Relaxed structures from a DFT study of an O vacancy near the interface of amorphous La2O3 on amorphous SiO2

They can include metastable forms and reference structures, such as a clean host or a free molecule. Learned potentials proposed many of the starting structures, and made any amorphous part.

A reaction's end (HLa36O123Si35, charge +1), relaxed in r2SCAN:
195
Lattice="11 0 0 0 11 0 0 0 26.0342" pbc="T T T"
Si 9.098 10.88 0.007
Si 1.29 3.905 0.057
La 4.854 10.457 0.066
O 5.7 8.125 0.258
La 1.257 0.86 0.434
O 0.958 8.226 0.379
La 8.65 3.191 0.577
O 2.66 3.401 0.84
O 0.038 3.244 0.859
La 10.279 6.572 0.883
O 7.659 10.905 0.854
O 2.982 10.508 1.058
La 2.78 6.933 1.372
O 6.05 3.246 1.516
H 8.211 1.098 1.908
O 8.718 4.988 2.116
La 7.184 8.931 2.442
O 5.34 10.48 2.424
O 8.543 1.781 2.557
O 0.806 6.03 2.589
O 9.542 8.332 2.622
O 1.163 0.806 2.845
La 6.422 5.237 2.815
O 4.073 5.672 2.914
La 2.716 3.754 3.325
La 10.045 10.819 3.282
O 2.665 8.212 3.379
La 6.207 1.458 3.487
La 3.039 10.574 3.46
O 3.959 1.995 3.913
O 6.382 7.408 4.036
La 9.718 3.916 4.131
La 0.232 7.495 4.256
O 7.833 10.248 4.346
O 7.005 3.845 4.496
O 9.977 1.639 4.898
O 0.992 3.569 4.872
O 0.295 9.795 4.945
La 4.014 7.119 4.955
O 3.635 4.837 5.575
O 10.024 5.686 5.569
O 6.152 1.331 5.805
La 1.097 1.411 5.831
O 2.93 10.657 5.952
O 1.834 7.298 6.115
La 7.399 8.532 6.066
La 5.411 3.519 6.288
La 8.393 1.023 6.438
La 1.493 5.034 6.787
O 5.225 8.206 6.82
La 1.32 9.369 7.117
O 10.57 0.23 7.645
O 8.696 3.082 7.578
O 7.382 10.296 7.635
La 4.851 10.592 7.632
O 1.49 2.727 7.725
O 8.937 7.93 7.724
La 8.832 5.598 7.773
O 6.321 4.989 8.008
O 5.047 2.066 8.323
O 10.943 5.202 8.583
O 2.78 10.065 8.657
O 2.93 5.345 8.826
La 4.838 6.805 9.054
La 9.311 9.828 9.14
La 10.56 2.78 9.198
La 7.036 2.971 9.329
La 3.154 2.887 9.422
O 5.161 9.125 9.772
O 8.855 1.36 10.051
O 8.594 4.554 10.127
La 1.192 6.048 10.448
O 0.159 8.596 10.453
O 1.141 3.654 10.742
La 2.862 9.827 10.886
O 2.628 1.217 10.984
O 6.148 6.579 11.086
O 3.206 7.261 11.076
O 8.516 9.814 11.384
O 4.168 3.815 11.532
O 6.527 2.419 11.61
La 6.38 8.865 11.664
La 8.052 5.368 12.146
La 8.505 1.129 12.265
Si 5.38 3.195 12.438
O 4.865 10.569 12.404
La 1.983 2.6 12.631
O 10.659 6.262 12.627
La 10.308 8.758 12.621
La 4.257 6.119 12.787
O 10.998 1.441 12.994
O 1.578 9.687 13.066
O 8.842 3.368 13.237
O 6 4.474 13.204
O 1.954 5.091 13.165
O 8.197 7.621 13.338
O 4.61 2.104 13.415
Si 4.76 0.49 13.703
Si 0.577 5.637 13.816
O 5.694 7.725 13.864
O 9.517 10.666 14.02
Si 10.607 0.774 14.436
O 3.363 0.195 14.478
Si 2.073 10.197 14.504
O 6.134 0.333 14.593
O 10.783 4.475 14.644
Si 7.144 7.755 14.579
Si 9.469 3.49 14.712
O 0.952 6.843 14.897
O 0.899 0.112 15.196
O 9.955 2.037 15.281
O 3.533 6.365 15.406
O 2.521 8.899 15.377
O 7.367 9.141 15.399
O 8.31 4.107 15.685
O 7.436 6.578 15.662
Si 2.229 7.363 15.744
Si 6.73 10.528 15.887
O 5.658 4.769 16.173
Si 7.257 5.141 16.357
Si 4.249 5.429 16.591
O 7.847 0.407 16.662
O 3.121 4.321 16.943
O 5.486 10.267 16.89
O 2.084 7.315 17.358
O 0.971 2.929 17.724
O 4.489 6.425 17.847
Si 8.303 1.165 18.01
O 7.603 5.176 17.954
O 9.91 1.353 18.116
O 7.577 2.607 18.138
Si 2.381 3.572 18.174
Si 3.339 7.445 18.398
Si 5.183 9.906 18.429
O 3.905 8.936 18.481
O 3.402 2.414 18.639
Si 10.76 2.58 18.75
Si 8.136 3.947 18.87
O 9.758 3.851 18.912
O 6.497 9.187 19.092
O 4.825 0.259 19.242
O 7.858 0.372 19.335
O 1.971 4.589 19.378
Si 3.761 1.333 19.781
O 2.888 6.98 19.854
Si 7.569 9.967 20.035
O 0.386 2.215 20.21
O 2.43 0.555 20.267
O 8.993 9.238 20.313
O 7.597 4.024 20.394
Si 2.515 5.571 20.539
O 4.397 2.182 21.014
Si 1.099 1.034 21.068
O 3.844 4.847 21.102
O 0.036 10.835 21.14
O 0.265 8.236 21.283
Si 10.221 9.469 21.369
O 6.782 10.255 21.416
O 1.486 5.968 21.741
Si 4.393 3.55 21.87
Si 7.447 3.801 21.981
Si 1.308 7.505 22.283
O 2.82 8.149 22.265
O 5.875 3.863 22.389
O 1.617 1.557 22.517
O 8.017 2.355 22.495
O 8.154 5.009 22.774
O 9.538 9.571 22.823
Si 6.271 10.147 22.909
O 4.718 9.743 23.116
O 3.487 3.347 23.206
Si 3.848 8.41 23.462
O 6.364 0.579 23.664
O 7.134 9.067 23.738
Si 2.426 2.209 23.761
O 4.883 7.226 23.815
O 0.825 7.748 23.81
Si 7.578 1.657 23.908
O 8.982 7.213 23.872
Si 8.724 8.792 23.957
Si 8.325 5.767 24.185
O 8.8 0.903 24.676
O 1.323 3.005 24.672
O 0.917 10.333 24.748
O 3.322 1.348 24.801
O 6.98 2.779 24.887
O 3.036 8.703 24.855
O 6.903 6.03 24.961
Si 1.332 8.828 24.971
O 9.263 5.023 25.233
Si 5.535 6.858 25.283
O 9.114 9.294 25.437
La 4.811 3.483 25.685
O 1.282 5.485 25.93
O 4.577 5.778 26.01

A reaction's end (HLa36O123Si35, charge +1), relaxed in r2SCAN:
195
Lattice="11 0 0 0 11 0 0 0 26.0342" pbc="T T T"
Si 1.29 3.862 0.055
La 4.918 10.433 0.063
O 5.711 8.105 0.237
O 0.948 8.188 0.355
La 1.395 0.878 0.48
H 9.94 0.195 0.696
La 8.602 3.091 0.726
O 7.466 10.817 0.651
O 0.047 3.174 0.844
O 2.661 3.334 0.839
La 10.283 6.496 0.896
O 3.047 10.499 1.089
La 2.778 6.96 1.407
O 6.112 3.262 1.515
O 8.731 5.01 2.164
O 5.399 10.496 2.433
La 7.194 8.912 2.49
O 0.834 6.065 2.595
O 9.524 8.376 2.562
O 8.689 1.926 2.672
O 1.214 0.802 2.861
La 6.439 5.258 2.854
O 4.08 5.675 2.921
La 10.019 10.926 3.339
La 6.401 1.464 3.436
La 2.738 3.74 3.36
O 2.719 8.256 3.39
La 3.139 10.614 3.499
O 4.072 2.054 3.938
O 6.389 7.417 4.071
La 9.685 3.836 4.151
La 0.176 7.513 4.256
O 7.854 10.255 4.341
O 7.02 3.889 4.529
O 1 3.533 4.89
O 10.016 1.598 5.028
La 3.998 7.108 4.974
O 0.227 9.788 4.99
O 3.604 4.827 5.576
O 10.034 5.704 5.59
O 6.24 1.338 5.778
La 1.125 1.4 5.907
O 2.931 10.652 5.97
O 1.807 7.291 6.088
La 7.392 8.542 6.107
La 5.379 3.452 6.24
La 8.409 1.009 6.536
La 1.451 5.037 6.777
O 5.218 8.184 6.849
La 1.291 9.341 7.12
O 8.702 3.089 7.605
O 10.59 0.185 7.715
O 7.357 10.274 7.684
La 4.833 10.561 7.684
O 1.47 2.744 7.772
La 8.819 5.588 7.753
O 8.924 7.923 7.75
O 6.287 4.957 8.024
O 5.02 2.034 8.308
O 10.922 5.218 8.597
O 2.758 10.01 8.67
O 2.907 5.373 8.834
La 4.828 6.79 9.053
La 9.319 9.805 9.184
La 10.542 2.81 9.254
La 7.005 2.984 9.324
La 3.152 2.92 9.427
O 5.146 9.132 9.782
O 8.834 1.354 10.059
O 8.591 4.538 10.139
La 1.178 6.076 10.451
O 0.145 8.583 10.489
O 1.141 3.68 10.765
La 2.844 9.83 10.899
O 2.62 1.232 10.977
O 6.142 6.578 11.092
O 3.197 7.274 11.098
O 8.509 9.813 11.419
O 4.165 3.829 11.541
O 6.519 2.431 11.614
La 6.368 8.863 11.666
La 8.045 5.365 12.146
La 8.489 1.13 12.271
Si 5.375 3.205 12.447
O 4.856 10.576 12.402
La 1.982 2.607 12.635
O 10.66 6.263 12.644
La 10.298 8.755 12.661
La 4.247 6.124 12.793
O 10.993 1.449 12.998
O 1.573 9.691 13.085
O 8.845 3.371 13.239
O 5.995 4.479 13.219
O 1.958 5.091 13.193
O 8.188 7.61 13.347
O 4.601 2.11 13.418
Si 4.757 0.497 13.7
Si 0.579 5.639 13.832
O 5.683 7.737 13.87
O 9.517 10.673 14.039
Si 10.607 0.785 14.443
O 3.37 0.195 14.49
Si 2.073 10.207 14.52
O 6.143 0.345 14.576
Si 7.133 7.758 14.582
Si 9.468 3.497 14.715
O 10.781 4.48 14.661
O 0.949 6.849 14.912
O 0.903 0.133 15.205
O 9.95 2.046 15.291
O 3.533 6.377 15.415
O 2.511 8.91 15.402
O 7.368 9.148 15.393
O 8.305 4.117 15.681
O 7.418 6.591 15.677
Si 2.227 7.37 15.757
Si 6.725 10.533 15.872
O 5.656 4.765 16.179
Si 7.253 5.147 16.357
Si 4.25 5.432 16.592
O 7.836 0.405 16.665
O 3.118 4.325 16.943
O 5.463 10.272 16.856
O 2.087 7.311 17.373
O 0.986 2.91 17.726
O 4.496 6.421 17.851
Si 8.304 1.169 18.003
O 7.611 5.182 17.953
O 9.913 1.345 18.112
O 7.586 2.613 18.125
Si 2.389 3.57 18.174
Si 3.347 7.438 18.405
Si 5.185 9.904 18.397
O 3.913 8.93 18.485
O 3.422 2.423 18.639
Si 10.768 2.57 18.745
O 9.773 3.847 18.899
Si 8.152 3.95 18.856
O 6.521 9.19 19.024
O 4.839 0.254 19.223
O 7.857 0.388 19.337
O 1.969 4.583 19.38
Si 3.776 1.326 19.767
O 2.906 6.966 19.862
Si 7.588 9.953 19.981
O 2.438 0.548 20.241
O 0.386 2.201 20.21
O 9.024 9.232 20.225
O 7.62 4.023 20.383
Si 2.522 5.558 20.543
O 4.413 2.157 21.011
Si 1.114 1.02 21.055
O 3.844 4.819 21.104
O 0.053 10.816 21.132
O 0.287 8.211 21.213
Si 10.242 9.44 21.294
O 6.804 10.182 21.374
O 1.501 5.965 21.749
Si 4.406 3.526 21.866
Si 7.461 3.788 21.963
O 2.82 8.166 22.239
Si 1.314 7.514 22.256
O 5.892 3.85 22.368
O 1.643 1.528 22.506
O 8.024 2.333 22.473
O 9.534 9.486 22.744
O 8.181 4.964 22.782
Si 6.299 10.081 22.867
O 4.741 9.723 23.09
O 3.518 3.312 23.21
Si 3.832 8.419 23.451
O 6.439 0.5 23.635
O 7.151 8.971 23.677
Si 2.446 2.181 23.756
O 4.837 7.217 23.818
O 0.806 7.806 23.767
Si 7.57 1.654 23.879
O 9.02 7.123 23.897
Si 8.74 8.686 23.869
Si 8.316 5.688 24.216
O 8.833 0.91 24.646
O 1.346 2.982 24.657
O 3.336 1.311 24.798
O 3.009 8.759 24.823
O 0.849 10.354 24.838
O 6.953 2.715 24.891
O 6.867 5.997 24.914
Si 1.308 8.846 24.972
O 9.212 4.949 25.292
Si 5.515 6.838 25.271
O 9.137 9.27 25.333
La 4.819 3.488 25.716
Si 8.812 10.779 25.842
O 1.286 5.442 25.946
O 4.556 5.771 26.013

A reaction's end (HLa36O123Si35, charge +1), relaxed in r2SCAN:
195
Lattice="11 0 0 0 11 0 0 0 26.0342" pbc="T T T"
Si 1.326 3.964 0.016
O 4.594 5.768 0.036
Si 9.049 10.89 0.01
La 4.935 10.475 0.109
O 5.703 8.126 0.239
O 0.816 8.318 0.307
La 1.339 0.97 0.462
La 8.606 2.967 0.721
O 7.559 10.874 0.738
O 2.673 3.421 0.809
H 0.151 8.868 0.764
O 0.05 3.407 0.851
La 10.258 6.245 0.928
O 2.988 10.544 1.053
La 2.827 6.916 1.414
O 6.096 3.215 1.501
O 8.727 4.973 2.179
O 9.677 8.33 2.397
La 7.289 8.925 2.398
O 5.372 10.472 2.419
O 0.908 6.021 2.573
O 1.254 0.962 2.842
O 8.661 2.004 2.777
La 6.418 5.247 2.801
O 4.061 5.677 2.908
La 10.038 0.015 3.273
La 2.686 3.725 3.343
O 2.708 8.255 3.333
La 6.38 1.448 3.404
La 3.089 10.622 3.476
O 4.067 2.083 3.974
O 6.423 7.428 3.978
La 9.616 3.846 4.219
La 0.22 7.542 4.188
O 7.929 10.201 4.285
O 6.982 3.95 4.53
O 0.366 9.825 4.843
O 0.977 3.568 4.904
La 4.013 7.109 4.946
O 10.053 1.593 5.035
O 3.594 4.846 5.56
O 10.017 5.767 5.581
O 6.293 1.341 5.731
La 1.155 1.43 5.889
O 1.831 7.3 6.034
La 7.401 8.528 6.048
O 2.98 10.667 5.959
La 5.352 3.431 6.194
La 8.438 0.994 6.527
La 1.447 5.07 6.763
O 5.237 8.164 6.808
La 1.318 9.358 7.056
O 8.724 3.105 7.552
O 7.357 10.26 7.637
O 10.607 0.107 7.655
La 8.81 5.601 7.74
O 8.902 7.92 7.735
La 4.852 10.541 7.672
O 1.463 2.76 7.767
O 6.275 4.939 8.022
O 5.012 2.015 8.274
O 10.918 5.245 8.589
O 2.775 9.928 8.647
O 2.907 5.393 8.821
La 4.836 6.788 9.038
La 9.322 9.777 9.158
La 10.54 2.855 9.252
La 7.004 2.975 9.275
La 3.16 2.939 9.404
O 5.172 9.128 9.768
O 8.843 1.345 10.006
O 8.602 4.51 10.122
La 1.178 6.1 10.443
O 0.125 8.55 10.486
O 1.151 3.692 10.751
O 2.625 1.23 10.936
La 2.856 9.828 10.882
O 6.15 6.569 11.08
O 3.206 7.281 11.104
O 8.506 9.808 11.401
O 4.16 3.826 11.53
O 6.519 2.435 11.574
La 6.371 8.851 11.666
La 8.043 5.355 12.128
La 8.496 1.132 12.226
Si 5.38 3.2 12.422
O 4.86 10.565 12.4
La 1.99 2.599 12.61
O 10.656 6.254 12.627
La 10.288 8.749 12.654
La 4.243 6.113 12.793
O 10.99 1.46 12.983
O 1.565 9.697 13.057
O 8.827 3.362 13.235
O 5.998 4.471 13.199
O 1.948 5.074 13.201
O 4.612 2.102 13.395
O 8.184 7.602 13.35
Si 4.754 0.491 13.695
Si 0.565 5.632 13.825
O 5.679 7.719 13.869
O 9.501 10.686 14.009
Si 10.594 0.79 14.423
O 3.351 0.206 14.464
Si 2.061 10.208 14.495
O 6.122 0.337 14.595
Si 7.127 7.746 14.585
Si 9.447 3.493 14.713
O 10.748 4.492 14.661
O 0.934 6.854 14.895
O 0.885 0.123 15.184
O 9.945 2.045 15.283
O 3.513 6.371 15.412
O 2.506 8.909 15.371
O 7.353 9.14 15.395
O 8.278 4.098 15.684
O 7.411 6.579 15.681
Si 2.212 7.375 15.74
Si 6.707 10.521 15.886
O 5.632 4.766 16.177
Si 7.233 5.135 16.36
Si 4.225 5.429 16.593
O 7.813 0.388 16.693
O 3.096 4.321 16.948
O 5.447 10.256 16.87
O 2.065 7.329 17.355
O 0.953 2.913 17.729
O 4.465 6.422 17.851
Si 8.274 1.153 18.034
O 7.582 5.165 17.958
O 9.884 1.337 18.125
O 7.554 2.597 18.153
Si 2.364 3.559 18.174
Si 3.318 7.447 18.396
Si 5.169 9.901 18.415
O 3.892 8.933 18.496
O 3.388 2.401 18.632
Si 10.739 2.564 18.75
O 9.743 3.84 18.909
Si 8.12 3.94 18.873
O 6.501 9.185 19.046
O 4.819 0.252 19.238
O 7.835 0.376 19.375
O 1.959 4.569 19.39
Si 3.753 1.325 19.777
O 2.859 6.977 19.85
Si 7.562 9.939 20.02
O 0.363 2.195 20.211
O 2.421 0.548 20.271
O 9.003 9.23 20.27
O 7.594 4.026 20.401
Si 2.52 5.559 20.533
O 4.393 2.181 21.004
Si 1.088 1.026 21.073
O 3.868 4.853 21.073
O 0.294 8.225 21.211
O 0.03 10.82 21.175
Si 10.224 9.437 21.335
O 6.765 10.135 21.411
O 1.509 5.962 21.753
Si 4.4 3.553 21.853
Si 7.452 3.801 21.987
Si 1.322 7.514 22.235
O 2.83 8.167 22.263
O 5.878 3.853 22.393
O 1.615 1.566 22.512
O 8.027 2.357 22.501
O 8.152 5.019 22.774
O 9.542 9.444 22.793
Si 6.31 10.062 22.926
O 3.478 3.374 23.179
O 4.747 9.704 23.189
Si 3.839 8.39 23.487
O 6.452 0.498 23.649
Si 2.428 2.235 23.744
O 7.162 8.953 23.733
O 4.824 7.175 23.847
O 0.796 7.812 23.751
Si 7.608 1.634 23.908
O 9.033 7.133 24.042
Si 8.755 8.714 23.98
Si 8.309 5.686 24.235
O 8.859 0.93 24.68
O 1.327 3.039 24.651
O 0.909 10.422 24.734
O 3.329 1.385 24.787
Si 1.31 8.92 24.849
O 6.949 2.703 24.899
O 6.865 5.985 24.948
O 2.972 8.684 24.86
O 9.169 4.852 25.271
Si 5.527 6.838 25.3
O 9.17 9.328 25.407
La 4.848 3.484 25.666
O 1.349 5.548 25.859

A reaction's end (HLa36O123Si35, charge +1), relaxed in HSE06:
195
Lattice="11 0 0 0 11 0 0 0 26.0342" pbc="T T T"
Si 1.297 3.85 0.075
La 4.937 10.442 0.068
O 5.675 8.12 0.246
O 1.006 8.176 0.334
La 1.403 0.88 0.474
H 9.941 0.177 0.713
La 8.621 3.119 0.742
O 7.47 10.773 0.654
O 0.05 3.123 0.812
O 2.656 3.316 0.872
La 10.314 6.537 0.918
O 3.084 10.564 1.091
La 2.811 6.981 1.445
O 6.137 3.299 1.529
O 8.784 4.987 2.218
O 5.424 10.565 2.429
O 9.469 8.347 2.544
La 7.154 8.937 2.532
O 0.867 6.197 2.633
O 8.685 1.936 2.686
O 1.181 0.737 2.845
La 6.468 5.28 2.86
O 4.097 5.639 2.943
O 3 8.32 3.342
La 10.02 10.898 3.349
La 6.405 1.504 3.428
La 2.744 3.75 3.397
La 3.167 10.647 3.478
O 4.079 2.073 3.941
O 6.388 7.407 4.101
La 9.62 3.772 4.194
La 10.981 7.441 4.31
O 7.844 10.214 4.372
O 7.005 3.928 4.53
O 0.965 3.527 4.897
O 10.001 1.547 5.047
La 3.985 7.077 4.97
O 0.179 9.688 4.951
O 3.567 4.786 5.594
O 9.954 5.667 5.623
O 6.301 1.395 5.752
La 1.1 1.413 5.927
O 1.745 7.254 6.011
O 2.88 10.702 5.984
La 7.317 8.542 6.132
La 5.378 3.453 6.234
La 8.403 0.968 6.564
La 1.423 5.035 6.775
O 5.153 8.184 6.871
La 1.301 9.321 7.048
O 8.682 3.064 7.606
O 10.578 0.039 7.676
O 7.296 10.269 7.696
La 4.79 10.534 7.731
O 1.412 2.743 7.788
La 8.777 5.568 7.765
O 8.817 7.883 7.757
O 6.266 4.929 8.035
O 4.985 2.027 8.292
O 10.896 5.232 8.599
O 2.747 9.892 8.673
O 2.883 5.397 8.819
La 4.795 6.796 9.075
La 9.303 9.742 9.169
La 10.511 2.873 9.283
La 6.985 2.955 9.301
La 3.13 2.939 9.399
O 5.125 9.146 9.814
O 8.848 1.358 10.037
O 8.565 4.508 10.139
La 1.162 6.098 10.44
O 0.041 8.499 10.477
O 1.144 3.697 10.755
O 2.628 1.231 10.924
La 2.874 9.839 10.896
O 6.126 6.584 11.091
O 3.189 7.257 11.1
O 8.479 9.81 11.402
O 4.162 3.81 11.509
O 6.507 2.399 11.586
La 6.366 8.855 11.681
La 8.018 5.353 12.132
La 8.505 1.138 12.227
Si 5.367 3.18 12.413
O 4.853 10.55 12.423
La 1.99 2.605 12.594
O 10.686 6.264 12.641
La 10.268 8.739 12.639
La 4.245 6.104 12.784
O 0.009 1.476 12.987
O 1.544 9.69 13.047
O 8.828 3.375 13.225
O 5.987 4.457 13.173
O 1.968 5.066 13.206
O 8.188 7.589 13.344
O 4.587 2.097 13.389
Si 4.733 0.49 13.704
Si 0.588 5.627 13.831
O 5.693 7.697 13.862
O 9.512 10.694 13.972
Si 10.598 0.793 14.41
O 3.323 0.204 14.454
Si 2.041 10.197 14.484
O 6.09 0.351 14.613
O 10.77 4.475 14.643
Si 7.137 7.748 14.581
Si 9.458 3.498 14.697
O 0.955 6.823 14.922
O 0.868 0.104 15.181
O 9.935 2.043 15.262
O 3.538 6.376 15.413
O 2.501 8.899 15.35
O 7.354 9.162 15.356
O 8.304 4.129 15.667
O 7.437 6.608 15.698
Si 2.232 7.368 15.746
Si 6.718 10.536 15.879
O 5.672 4.79 16.182
Si 7.27 5.158 16.366
O 7.839 0.419 16.642
Si 4.262 5.446 16.594
O 5.494 10.25 16.894
O 3.145 4.334 16.958
O 2.102 7.342 17.36
O 1.011 2.909 17.723
O 4.505 6.446 17.841
Si 8.323 1.172 17.981
O 7.635 5.177 17.959
O 9.931 1.353 18.089
O 7.611 2.615 18.138
Si 2.414 3.562 18.175
Si 3.353 7.452 18.4
Si 5.203 9.898 18.434
O 3.924 8.937 18.512
O 3.443 2.405 18.618
Si 10.79 2.567 18.733
O 9.803 3.848 18.883
Si 8.185 3.95 18.863
O 6.526 9.177 19.075
O 4.858 0.253 19.246
O 7.882 0.368 19.297
O 1.999 4.557 19.394
Si 3.796 1.335 19.769
O 2.898 6.958 19.842
Si 7.62 9.957 19.984
O 0.393 2.193 20.2
O 9.058 9.241 20.217
O 2.462 0.568 20.257
O 7.687 4.027 20.4
Si 2.535 5.557 20.541
O 4.43 2.19 20.992
Si 1.134 1.034 21.063
O 3.862 4.845 21.112
O 0.087 10.82 21.141
O 0.315 8.22 21.204
Si 10.273 9.447 21.288
O 6.873 10.238 21.383
O 1.514 5.97 21.742
Si 4.432 3.548 21.859
Si 7.493 3.798 21.977
Si 1.342 7.521 22.242
O 2.847 8.166 22.216
O 5.92 3.871 22.342
O 1.656 1.56 22.509
O 8.033 2.345 22.51
O 9.56 9.491 22.731
O 8.201 4.963 22.818
Si 6.33 10.099 22.857
O 4.774 9.726 23.032
O 3.558 3.322 23.207
Si 3.856 8.442 23.423
O 6.449 0.503 23.655
O 7.175 8.983 23.66
Si 2.472 2.209 23.755
O 4.84 7.236 23.82
O 0.846 7.819 23.753
Si 7.566 1.667 23.91
O 9.039 7.136 23.878
Si 8.761 8.698 23.853
Si 8.323 5.721 24.234
O 8.827 0.93 24.686
O 1.385 3.026 24.652
O 3.348 1.339 24.8
O 3.037 8.818 24.784
O 6.939 2.718 24.923
O 6.877 6.052 24.917
O 0.858 10.356 24.855
Si 1.343 8.857 24.959
O 9.198 5.005 25.342
Si 5.508 6.857 25.273
O 9.158 9.28 25.313
La 4.812 3.494 25.763
Si 8.814 10.771 25.852
O 1.279 5.429 26.025
O 4.563 5.775 26.007

A reaction's end (HLa36O123Si35, charge +1), relaxed in HSE06:
195
Lattice="11 0 0 0 11 0 0 0 26.0342" pbc="T T T"
Si 9.102 10.868 0.027
Si 1.287 3.89 0.057
La 4.848 10.44 0.095
O 5.674 8.131 0.269
La 1.255 0.857 0.426
O 0.992 8.193 0.361
La 8.655 3.195 0.596
O 0.029 3.199 0.813
O 2.643 3.396 0.865
La 10.291 6.579 0.9
O 7.67 10.861 0.878
O 2.984 10.525 1.072
La 2.78 6.91 1.391
O 6.039 3.266 1.544
H 8.187 1.073 1.909
O 8.741 4.957 2.158
O 5.338 10.502 2.441
La 7.178 8.951 2.49
O 8.507 1.761 2.552
O 0.823 6.067 2.591
O 9.533 8.32 2.617
O 1.134 0.778 2.817
La 6.432 5.251 2.818
O 4.074 5.646 2.932
La 10.044 10.82 3.285
La 2.711 3.753 3.351
O 2.716 8.211 3.378
La 6.171 1.486 3.48
La 3.006 10.575 3.453
O 3.931 1.982 3.885
O 6.36 7.404 4.049
La 9.673 3.913 4.183
La 0.211 7.492 4.253
O 7.839 10.209 4.384
O 6.991 3.898 4.505
O 9.959 1.627 4.906
O 0.969 3.57 4.881
La 3.998 7.092 4.948
O 0.339 9.774 4.886
O 3.611 4.814 5.589
O 10.006 5.688 5.587
La 1.066 1.428 5.848
O 6.182 1.386 5.783
O 2.906 10.72 5.977
O 1.807 7.283 6.091
La 7.332 8.531 6.09
La 5.421 3.545 6.294
La 8.38 0.999 6.444
La 1.47 5.043 6.787
O 5.166 8.219 6.827
La 1.34 9.375 7.075
O 10.555 0.098 7.594
O 8.68 3.068 7.571
O 7.333 10.302 7.634
La 4.819 10.597 7.646
O 1.434 2.732 7.744
La 8.81 5.592 7.777
O 8.818 7.896 7.751
O 6.315 4.981 8.013
O 5.023 2.08 8.311
O 10.927 5.224 8.586
O 2.786 9.991 8.663
O 2.916 5.373 8.817
La 4.816 6.826 9.074
La 9.286 9.784 9.121
La 10.536 2.854 9.23
La 7.028 2.954 9.307
La 3.136 2.92 9.399
O 5.154 9.142 9.804
O 8.87 1.375 10.031
O 8.584 4.532 10.12
La 1.186 6.083 10.437
O 0.052 8.515 10.429
O 1.148 3.68 10.734
O 2.649 1.232 10.942
La 2.924 9.859 10.885
O 6.14 6.588 11.082
O 3.207 7.258 11.075
O 8.494 9.822 11.367
O 4.169 3.808 11.511
O 6.524 2.405 11.583
La 6.392 8.859 11.676
La 8.034 5.361 12.127
La 8.525 1.145 12.225
Si 5.38 3.183 12.41
O 4.889 10.561 12.422
La 1.997 2.611 12.595
O 10.691 6.272 12.624
La 10.289 8.75 12.59
La 4.262 6.108 12.774
O 0.019 1.476 12.978
O 1.563 9.688 13.023
O 8.833 3.379 13.221
O 6.001 4.465 13.163
O 1.971 5.079 13.176
O 8.204 7.601 13.331
O 4.61 2.101 13.394
Si 4.753 0.493 13.708
Si 0.593 5.633 13.815
O 5.712 7.694 13.853
O 9.523 10.691 13.952
O 3.332 0.202 14.437
Si 10.608 0.788 14.399
Si 2.053 10.191 14.464
O 6.093 0.348 14.636
O 10.78 4.474 14.624
Si 7.156 7.748 14.574
Si 9.467 3.497 14.692
O 0.963 6.822 14.911
O 0.879 0.095 15.164
O 9.947 2.04 15.251
O 2.514 8.893 15.329
O 3.545 6.37 15.406
O 7.366 9.159 15.354
O 8.317 4.123 15.669
O 7.457 6.599 15.683
Si 2.24 7.366 15.736
Si 6.728 10.526 15.895
O 5.679 4.794 16.178
Si 7.279 5.154 16.364
Si 4.265 5.442 16.593
O 7.849 0.409 16.658
O 5.515 10.226 16.916
O 3.148 4.327 16.951
O 2.104 7.347 17.349
O 1.002 2.914 17.721
O 4.498 6.442 17.842
Si 8.324 1.162 18.002
O 7.634 5.168 17.959
O 9.93 1.352 18.1
O 7.607 2.604 18.152
Si 2.407 3.565 18.171
Si 3.349 7.453 18.399
O 3.921 8.937 18.516
Si 5.204 9.895 18.457
O 3.43 2.408 18.627
Si 10.786 2.57 18.74
O 9.795 3.846 18.895
Si 8.175 3.944 18.875
O 6.51 9.179 19.132
O 4.847 0.26 19.245
O 7.887 0.357 19.316
O 1.991 4.571 19.379
Si 3.785 1.337 19.776
O 2.886 6.966 19.841
Si 7.598 9.969 20.043
O 0.399 2.201 20.203
O 2.454 0.566 20.268
O 9.022 9.242 20.312
O 7.671 4.022 20.409
Si 2.522 5.563 20.535
O 4.418 2.193 21
Si 1.124 1.036 21.07
O 3.846 4.846 21.11
O 0.071 10.832 21.149
O 0.29 8.238 21.275
Si 10.249 9.47 21.367
O 6.831 10.291 21.424
O 1.495 5.968 21.732
Si 4.418 3.554 21.863
Si 7.479 3.808 21.992
O 2.843 8.144 22.248
Si 1.331 7.506 22.271
O 5.902 3.882 22.353
O 1.645 1.565 22.516
O 8.026 2.366 22.537
O 8.172 5.011 22.802
O 9.563 9.568 22.817
Si 6.298 10.15 22.906
O 4.746 9.739 23.079
O 3.537 3.332 23.209
Si 3.865 8.423 23.445
O 6.384 0.567 23.686
O 7.157 9.058 23.716
Si 2.457 2.213 23.76
O 4.879 7.234 23.823
O 0.858 7.751 23.796
Si 7.573 1.665 23.943
O 9.007 7.217 23.873
Si 8.744 8.793 23.948
Si 8.327 5.787 24.203
O 8.795 0.931 24.728
O 1.36 3.025 24.658
O 3.332 1.355 24.814
O 3.053 8.743 24.829
O 0.913 10.322 24.772
O 6.956 2.775 24.922
O 6.908 6.074 24.964
Si 1.354 8.824 24.965
O 9.238 5.051 25.279
Si 5.527 6.87 25.289
O 9.125 9.303 25.422
La 4.795 3.481 25.728
O 1.266 5.469 25.961
O 4.584 5.776 26.012
